DFT results

Cu (space group Fm-3m), C-S pair (interstitial C and S on Cu's site), 108-site supercell
functional: PBEsol on rescaled r²SCAN geometries
remark: not checked against measurements
E_bind for the most energetically favourable geometry found (positive if bound): 0.065 eV